diamond cubic silicon in Fd-3m, No. 227, interstitial carbon, charge-state-specific ground-state geometry by HSE06 => thermodynamic transition level ε(0/-1) relative to the valence band maximum at a hydrostatic volumetric strain of -1.5% 0.980 eV, thermodynamic transition level ε(0/-1) relative to the valence band maximum at a hydrostatic volumetric strain of +1.5% 1.014 eV, ε(0/-1) − E_VBM at -2% (001) biaxial strain, lowest-energy orientation 0.830 eV, (0/-1) charge transition level above the VBM at -1% strain under uniaxial stress along [110], most favorable defect orientation 0.908 eV, (0/-1) charge transition level above the VBM at +1% strain under uniaxial stress along [110], most favorable defect orientation 0.962 eV
monoclinic HfO2 in P21/c, C on O's site next to interstitial H, in its lowest form at each charge by HSE06 (remark: not checked against measurements) => thermodynamic transition level ε(+3/+1) relative to the valence band maximum at a hydrostatic volumetric strain of -1.5% 2.541 eV, thermodynamic transition level ε(+3/+1) relative to the valence band maximum at a hydrostatic volumetric strain of +1.5% 2.615 eV, (+3/+1) charge transition level above the VBM at -2% biaxial strain in the (001) plane 2.689 eV, (+3/+1) charge transition level above the VBM at +2% biaxial strain in the (001) plane 2.545 eV, Fermi level above EV at which the stable charge state changes between +3 and +1, at -1% strain under uniaxial stress along [100] 2.598 eV, Fermi level above EV at which the stable charge state changes between +3 and +1, at +1% strain under uniaxial stress along [100] 2.535 eV
4H-silicon carbide, complex of a phosphorus dopant on a carbon site and interstitial hydrogen, charge-state-specific ground-state geometry by HSE06 (remark: the pair may not be bound; not checked against measurements) => thermodynamic transition level ε(+2/0) relative to the valence band maximum at a hydrostatic volumetric strain of -1.5% 1.125 eV, (+2/0) charge transition level above the VBM at -2% biaxial strain in the (001) plane 1.043 eV, (+2/0) charge transition level above the VBM at +2% biaxial strain in the (001) plane 1.027 eV, (+2/0) charge transition level above the VBM at -1% strain under uniaxial stress along [100], most favorable defect orientation 1.061 eV, (+2/0) charge transition level above the VBM at +1% strain under uniaxial stress along [100], most favorable defect orientation 1.091 eV